the gas-phase electron-impact dissociative ionization TaCl4(NH2) + e⁻ → NH2⁺ + TaCl4 + 2e⁻ was studied in B2GP-PLYP-D3(BJ)//ωB97X-D3(BJ) (remark: not checked against measurements), where its 0 K thermochemical threshold energy equals 14.81 eV.

An H on metal at an O vacancy holding two H (charge 0) in amorphous indium gallium zinc oxide with an atomic ratio of In:Ga:Zn = 1:3:2 was studied in HSE06 on r2SCAN geometries (remark: such values missed their lab check, which had only other elements; a learned potential made the glass; some sites aren't minima in HSE06; some sites include a lasting rearrangement of the glass), where its site-averaged ²H NMR quadrupolar coupling magnitude C_Q (12 sites) equals 0.076 MHz, its magnitude of the ²H NQCC C_Q, lowest of 12 sites equals 0.041 MHz, its unsigned quadrupolar coupling C_Q of the ²H nucleus, greatest value among 12 sites equals 0.102 MHz and its variability (1 SD) in the magnitude of the ²H QCC (C_Q) across 12 sites equals 0.017 MHz.

the isolated neutral La–Bi diatomic system (most stable electronic state found, E = 0 for the dissociated atoms) was studied in scalar-relativistic LDA (remark: not checked against measurements; lacks spin-orbit coupling, which matters here), where its potential energy of interaction with the atoms 1.2 Å apart equals 170.8 eV, its potential energy of interaction with the atoms 1.3 Å apart equals 116.9 eV, its potential energy of interaction with the atoms 1.4 Å apart equals 80.91 eV, its potential energy of interaction with the atoms 1.5 Å apart equals 56.06 eV, its potential energy of interaction with the atoms 1.6 Å apart equals 38.54 eV and its potential energy of interaction with the atoms 1.8 Å apart equals 17.22 eV.

A Cl atom (in Cl3Ti; bonded to Ti) of the adsorbed product of the step TiCl4 → TiCl3* + Cl* on pristine rhodium (111) substrate (θ = 1.01 nm⁻²) was studied in RPBE ΔSCF on r2SCAN+rVV10 geometries (remark: not checked against measurements; the product may have lower forms), where its chemical shift of the chlorine 2p3/2 binding energy relative to chlorine bonded to titanium in TiCl4 vapour, corrected by adding the work function of the adsorbate-free surface equals -2.93 eV.

An In atom (bonded to 5 O; 3.36 Å from the defect) at interstitial H (charge -1; as a hydroxyl; nearest metals Zn at 2.6 Å, In at 2.7 Å, In at 2.7 Å, Zn at 2.9 Å and In at 2.9 Å) in amorphous indium gallium zinc oxide with an atomic ratio of In:Ga:Zn = 2:1:2 was studied in LAK on r2SCAN geometries (remark: such values missed their lab check, which had only other elements; a learned potential made the glass; it may ionize in a larger cell; metals trap two of the electrons, and in HSE06 such forms are almost never as stable as charge +1), where its ¹¹⁵In C_Q equals 322 MHz.

Within HSE06, interstitial N (N_i) in wurtzite GaN (charge 0, spin 1/2, about Cs symmetry, nucleus: Ga with 4 N at 1.97 to 2.07 Å, 3.41 Å from the atom with the most spin) is found to have a ⁶⁹Ga quadrupole coupling constant of 17.2 MHz, an asymmetry of the EFG tensor of 0.18, a spin density integrated over the atom's Voronoi cell of -0.003 electrons, a PAW-sphere s spin population of the atom of -0.001 electrons and an atomic p spin population ρp (PAW sphere) of -0.001 electrons.

Within r2SCAN+rVV10, dicarbonyl(methylcyclopentadienyl)(nitrosyl)molybdenum adsorbed on a full inhibitor layer of acetylacetone (enol) (bound by Hacac → C5H7O2* + ½ H2; 3.3 per nm²), less one molecule per cell, on clean (110) surface of molybdenum (1.54 nm² surface unit cell) is found to have a shortest distance from the molecule's O to the surface's Mo of 2.25 Å, a precursor Mo height relative to the top of the undisturbed layer (highest heavy atom) of 1.6 Å and a Bader charge of the adsorbate of -0.38 e.

Within unimolecular rate theory on PBE0-D3(BJ), gaseous Ni(Me-amd)2 (10 Pa in 100 Pa of N2, Me-amd: N,N'-dimethylacetamidinate) (remark: the same calculation in ωB97M-V missed its lab check on main-group rates; the fastest channel needs a change of spin, so may be far slower) is found to have a log10 of the upper limit to the total single-step unimolecular decomposition rate in s⁻¹ at 100 °C of -17.0, a log10 of the upper limit to the total single-step unimolecular decomposition rate in s⁻¹ at 200 °C of -8.8, a log10 of the upper limit to the total single-step unimolecular decomposition rate in s⁻¹ at 300 °C of -3.4, a log10 of the upper limit to the total single-step unimolecular decomposition rate in s⁻¹ at 400 °C of 0.4 and a temperature at which the upper bound on the total single-step unimolecular decomposition rate constant reaches 0.01 s⁻¹ of 335 °C.

Bis(ethylcyclopentadienyl)ruthenium adsorbed on a full inhibitor layer of butylphosphonic acid (bound by BuPO3H2 → PC4H10O3* + ½ H2; 5.6 per nm²) on bare TiN(100) surface (1.78 nm² periodic slab, gas held at 10 Pa) was studied in transition-state theory on r2SCAN+rVV10 (remark: not checked against measurements; its electronic state is in doubt; with estimated vibrations), where its log₁₀ of the equilibrium fractional surface coverage of the undissociated molecule at 250 °C, reactions excluded equals -10.8.

Vacancy-mediated Zn diffusion on the Ni sublattice in MnP-type NiSi (path: the lowest for long-range travel along one line) was studied in r²SCAN (remark: a rival form or path lies close; not checked against measurements), where its lowest principal value of the elastic dipole difference, saddle point minus orientation-averaged ground state (positive = expansive) equals 3.0 eV, its intermediate principal value of the saddle-point elastic dipole tensor relative to the orientation-averaged ground state (positive = expansive) equals 4.9 eV and its largest principal value of the saddle-point elastic dipole tensor relative to the orientationally averaged ground-state dipole tensor (positive for lattice expansion) equals 17.7 eV.

Within r²SCAN, Cu migration by the interstitial mechanism in ZrN (space group Fm-3m) (remark: not checked against measurements) is found to have a migration energy for three-dimensional diffusion of 0.92 eV, an E_sol of Cu at the highest saddle point (μ_Cu = E_bulk) of 8.03 eV, an energy of the true interstitial relative to the lowest-energy configuration, in which it occupies a host site of 0.16 eV and a migration barrier for purely interstitial diffusion, without occupying a host lattice site of 0.76 eV.

Within rev-vdW-DF2, subsurface interstitial H under the Ru/Si-terminated CsCl-type RuSi(110) surface (the most weakly bound atom of an adsorbed layer of 9.6 H atoms/nm² (7 per cell), with the others left on the surface, most stable site up to 2.15 Å deep) is found to have a maximal host-lattice displacement u_max produced jointly by all H atoms in the cell of 0.45 Å and a total strain energy of the substrate in the simulation cell, arising from all its H atoms of 0.72 eV.

rutile TiO2 with 2 Al for Ti and 1 O vacancy in 16 formula units (lowest arrangement found, (110) film clamped to the lattice of RuO2, space group Cm, the ideal rutile cell's axes a ≤ b) was studied in PBEsol on r2SCAN+rVV10 geometries (remark: not checked against measurements; the rutile cell can't hold a distortion that may lower it; for one orientation of the dopants), where its mean Z*aa(O) equals -2.78 e, its average Z*bb(O) equals -2.78 e and its average c-axis Born charge of oxygen equals -3.11 e.

SiCl3I(a) → SiCl2I(a) + Cl(a) on the Si-terminated (110) face of Mo3Si was studied in r2SCAN+rVV10//rev-vdW-DF2 (remark: not checked against measurements; an adsorbed state has a lower form, perhaps behind a barrier), where its energy of reaction with all species adsorbed separately equals -1.20 eV.

Within r2SCAN + T-matrix and Boltzmann transport, the B interstitial (B_i) in c-Si (q = +1, defect density 1×10²⁰ cm⁻³, RTA at 300 K, without phonon-carrier scattering) (remark: this method missed its lab check on dopants that give free carriers) is found to have a frequency at which the cumulative κL reaches 50% of its total of 1.9 THz and a phonon mean free path (MFP) at which cumulative κ reaches 50% of the total of 1300 nm.

The Cl–O complex (Cl_O–O_i) in sapphire (Al2O3) (charge -1, atom: Al with 5 O at 1.79 to 2.04 Å and 1 Cl at 2.16 Å, 2.2 Å from the defect) was studied in r2SCAN ΔSCF (remark: such values missed their lab check, which had only other elements), where its binding-energy shift of the Al 2p photoemission peak from its position in the defect-free material equals -0.48 eV, its initial-state term of ΔEB(Al 2p) (defective minus perfect crystal) equals -0.37 eV and its final-state relaxation contribution to the Al 2p BE shift from the perfect-lattice value equals -0.11 eV.

The reaction Ru(EtCp)2 → Ru(EtCp)* + EtCp* (Ru(EtCp)2 = bis(ethylcyclopentadienyl)ruthenium) at a full inhibitor layer of acetic acid (bound by AcOH → C2H3O2* + ½ H2; 7.4 per nm²) on clean (110) surface of tungsten (1.48 nm² periodic slab, gas held at 10 Pa) was studied in transition-state theory on optB88-vdW//r2SCAN+rVV10 (remark: not checked against measurements; a surface atom is drawn up, over an unknown barrier; from a constrained structure, not a true saddle; its electronic state is in doubt; the final products' energy is unknown; the inhibitors move aside, over an unknown barrier; with estimated vibrations), where its log10 of the net rate per site in s⁻¹ at 150 °C, for this reaction in the absence of competing ones equals -109.9, its log10 of the net rate per site in s⁻¹ at 250 °C, for this reaction in the absence of competing ones equals -89.3 and its log10 of the net rate per site in s⁻¹ at 350 °C, for this reaction in the absence of competing ones equals -75.2.

Within B3LYP-D4/C-PCM, the second intermediate of In-As bond breaking in the aqueous etching of InAs by HCl (modeled with the InCl2(H2O)-AsH2 cluster) (3 further explicit waters, etchant at 1 mol/L, its parts already together, a path on which the metal first binds the new group; at this point: with the bond whole and a new group other than water on the metal) is found to have an In–As distance to the leaving group of 2.777 Å.

an extra Al atom in hydrogenated amorphous silicon carbide (SiC:H) with 42% H (Fermi level at the middle of the band gap) was studied in HSE06 on r2SCAN geometries (remark: not checked against measurements; the glass is a bond-switching model; no lower charge was tried), where its most stable charge state equals 0.00 e.

Within ωB97M-V/SMD//B3LYP-D4 with 12 explicit outer waters, Cu(P2O7)(H2O)3²⁻ (aq) (square pyramidal, doublet, ligand bound by 2 phosphoryl O; ligand, in any protonation state: pyrophosphate) is found to have a summed IAO partial charge of the outer waters of -0.53 e.

Within RPBE//r2SCAN+rVV10, the etch step (*O)2SiF2 + HCl(g) → (*O)SiClF2 + *OH (HCl breaking the Si-O back bond) on F/SiO2(0001) (α-quartz, F coverage 9.7 nm⁻²) (1.44 nm² supercell) (remark: r2SCAN+rVV10 missed its lab check on barriers) is found to have an E(TS) − E(adsorbed reactants) of 1.58 eV, a transition-state energy minus the sum of the isolated reactant energies of 1.67 eV, an Ea,rev of 0.69 eV and an overall energy barrier (largest rise from any state to a later one) of 1.67 eV.

Within HSE06 ΔSCF on r2SCAN geometries, a Ga atom (with a share of the trapped electrons; neighbours O at 1.87, 1.87 and 1.90 Å; nearest metal Ga at 2.58 Å; 1.6 Å from the defect) at an O vacancy (charge 0; the missing O was bonded to 1 In and 2 Ga; nearest metals Ga at 1.6 Å, Ga at 1.9 Å, In at 2.0 Å, Ga at 3.2 Å and In at 3.2 Å) in a-InGaO (In:Ga = 3:1) (remark: not checked against measurements; a learned potential made the glass) is found to have a Ga 2p chemical shift in binding energy, referenced to the average of all Ga sites in the defect-free film of -0.28 eV.

Within r2SCAN+rVV10, free-standing pristine h-BN monolayer with one Ti adatom (relaxed adsorption geometry) is found to have a q_Bader(Ti) of 0.37 e, a Hirshfeld moment on Ti of 3.23 μ_B, a net spin magnetization of 4 μ_B, a shortest titanium–nitrogen distance of 2.49 Å and a shortest titanium–boron distance of 2.51 Å.

An O atom (bonded to 1 In and 2 Ga at 1.82 to 2.12 Å) in amorphous In-Ga oxide (In:Ga = 1:2) (defect-free, quenched sample 1) was studied in HSE06 on r2SCAN geometries (remark: such values missed their lab check; a learned potential made the glass), where its nuclear quadrupole coupling constant C_Q of ¹⁷O equals 5.30 MHz.

Within r2SCAN+rVV10, a freestanding (001)-oriented nonpolar Pbcn HfO2 thin film with a thickness of 5 cation layers (pristine surface, indexed using lattice parameters 4.9, 5.7 and 5.2 Å) (remark: not checked against measurements) is found to have a ⟨dM–O⟩ for surface μ_2-O of 1.96 Å, an average Bader charge of surface O_2c of -1.26 e, a ⟨dM–O⟩ for surface μ_3-O of 2.14 Å and an average Bader charge of surface O_3c of -1.36 e.

Within r2SCAN + defect scattering theory, a vacancy on the Al sublattice (V_Al) in trigonal Ni2Al3 (space group P-3m1) (Al site, Wyckoff position 2d) (remark: not checked against measurements) is found to have a direction-averaged residual resistivity per atomic percent in the dilute limit of 16.3 μΩ cm per at.%, an a-axis residual resistivity per atomic percent in the dilute limit of 10.7 μΩ cm per at.% and a Δρ0,c per at.% in the dilute limit of 27.4 μΩ cm per at.%.

Within r2SCAN with half a core hole, an O atom (neighbours Ga at 1.84 Å (which has 4 O), In at 2.15 Å (5 O), In at 2.18 Å (6 O)) in a-InGaO (In:Ga = 1:1) (pristine structure from quench run 3, 1 eV line broadening, absolute energy scale set by the measured peak of ZnO) (remark: not checked against measurements; a learned potential made the glass) is found to have an O K-edge XANES peak height (absolute cross section, peak 1 of 3) of 0.89 Mb, an O K-edge XANES peak height (absolute cross section, 2nd of 3 peaks) of 0.92 Mb and an O K-edge XANES peak cross-section (peak 3 of 3) of 0.95 Mb.

Within r2SCAN-D4//ωB97X-D3(BJ), the gas-phase ion-pair formation e⁻ + SiCl2(PH3) → SiCl(PH3)⁺ + Cl⁻ + e⁻ (remark: not checked against measurements) is found to have a 0 K thermochemical threshold energy of 7.27 eV.

Within r2SCAN+rVV10, SiH4/monolayer WSe2, freestanding (molecular adsorbate, areal density 0.66 nm⁻²) is found to have a closest nonbonded contact between adsorbate Si and surface Se of 3.56 Å and a largest change in Si–H bond distance upon adsorption of 0.002 Å.

Within PBE0-D3(BJ)//ωB97X-D3(BJ), the prereaction complex for gas-phase formation of MoO(OOSi(OSiH3)3)Cl3 and HCl from MoOCl4 and Si(OOH)(OSiH3)3 (singlet; second reactant: a molecular model of a hydroperoxide; surface modeled: silica) (remark: not checked against measurements) is found to have a ΔH(298 K) relative to separated reactants of -54.7 kJ/mol.

Within scalar-relativistic CCSD(T), the isolated neutral P–Y diatomic system (lowest electronic state found, unrestricted calculation) (remark: less sure, as one determinant describes the pair poorly; unlike r2SCAN's) is found to have a net unpaired electron count at an internuclear distance of 1.4 Å of 0.00.

An O atom (bonded to 1 In, 1 Ga and 2 Zn at 1.92 to 2.26 Å) in amorphous indium gallium zinc oxide with an atomic ratio of In:Ga:Zn = 2:1:1 (non-defective cell, melt-quench realization 3) was studied in r2SCAN with semicore states (remark: such values missed their lab check; a learned potential made the glass), where its nuclear quadrupole coupling constant C_Q of ¹⁷O equals 3.03 MHz.